First-principles data

| formula | space group | case | theory | non-dissociative H₂ adsorption energy with the r2SCAN functional [eV] |
|---|---|---|---|---|
| orthorhombic LaNb₂O₆ (lanthanum niobium oxide) | Pmma, no. 51 | (010) face | DFT-r2SCAN | -0.39 |
| NaLiSrGeO4 | I-4 | (100) surface | DFT-r2SCAN | -0.11 |
| NiTi2S4 | C2/m | (103) surface | DFT-r2SCAN | -0.06 |
| Ni2Cu2Zn3Sn | P63/mmc | (0001) surface | DFT-r2SCAN | -0.38 |
| (100) triclinic Nd₆CuW₂O₁₃Cl₅ surface | P1̄, no. 2 | - | DFT-r2SCAN | -0.44 |
| La2PtAuBi2 | P-3m1 | (01-14) surface | DFT-r2SCAN | -0.12 |
| hexagonal NiCu₈P₃ (nickel copper phosphide) | P6₃, no. 173 | (0001) face | DFT-r2SCAN | -0.18 |
| (011̄8) rhombohedral Ni-Cu-Al compound Ni₂Cu₃Al₃ surface | R3̄m, no. 166 | - | DFT-r2SCAN | -0.12 |
| SrRuGe3 | I4mm | (100) surface | DFT-r2SCAN | -0.77 |
| (011̄8) rhombohedral Y-Ni-Bi compound Y₂NiBi₂ surface | R3m, no. 160 | - | DFT-r2SCAN | -0.79 |
| triclinic Ni₂₆Bi₁₅S₁₆ (nickel bismuth sulfide) | P1, no. 1 | (001) face | DFT-r2SCAN | -0.58 |
| orthorhombic NaYSnO₄ (sodium yttrium tin oxide) | Pnma, no. 62 | (112) face | DFT-r2SCAN | -0.22 |
| monoclinic TlCu₇Pd₂₄S₁₄ (thallium copper palladium sulfide) | Cm, no. 8 | (001) face | DFT-r2SCAN | -0.50 |
| orthorhombic ScHf₄TaO₁₂ (scandium hafnium tantalum oxide) | P2₁2₁2, no. 18 | (031) face | DFT-r2SCAN | -0.24 |
| (21̄1̄1) trigonal Ba₆OSe₂F₆ surface | P3̄1m, no. 162 | - | DFT-r2SCAN | -0.06 |
| AlAs (aluminum arsenide) | - | (110) face | DFT-r2SCAN | -0.06 |
| Bi2Ni9S8 | P4/mmm | (110) surface | DFT-r2SCAN | -0.06 |
| monoclinic RuNbO₄ (ruthenium niobium oxide) | P2₁/c, no. 14 | (100) face | DFT-r2SCAN | -0.56 |
| Ti5Si4 | P41212 | (110) surface | DFT-r2SCAN | -0.35 |
| rhombohedral Sc₃GaO₆ (scandium gallium oxide) | R3̄, no. 148 | (213̄1) face | DFT-r2SCAN | -0.16 |
| cubic Y₁₂Ga₃O₅ (yttrium gallium oxide) | Ia3̄d, no. 230 | (110) face | DFT-r2SCAN | -0.16 |
| Co2Sn3Te3 | R32 | (01-12) surface | DFT-r2SCAN | -0.17 |
| Lu2BiO2 | Amm2 | (102) surface | DFT-r2SCAN | -0.13 |
| (110) orthorhombic RuSbAs surface | Pmn2₁, no. 31 | - | DFT-r2SCAN | -0.64 |
| triclinic ScTi₉N₉ (scandium titanium nitride) | P1̄, no. 2 | (1̄21) face | DFT-r2SCAN | -0.15 |
| rhombohedral LuY₃O₆ (lutetium yttrium oxide) | R3̄, no. 148 | (213̄1) face | DFT-r2SCAN | -0.21 |
| Cu4Pd12S7 | I-43m | (111) surface | DFT-r2SCAN | -0.55 |
| orthorhombic Lu₂SnS₄ (lutetium tin sulfide) | Pnma, no. 62 | (101) face | DFT-r2SCAN | -0.26 |
| (001) tetragonal Sc₄SeS₄ surface | I4/m, no. 87 | - | DFT-r2SCAN | -0.16 |
| triclinic Zr₇N₈ (zirconium nitride) | P1̄, no. 2 | (2̄12) face | DFT-r2SCAN | -0.13 |
| (010) orthorhombic Rh₃SbTe₂ surface | Cmcm, no. 63 | - | DFT-r2SCAN | -0.13 |
| MgNiGe2O6 | C2/c | (110) surface | DFT-r2SCAN | -0.19 |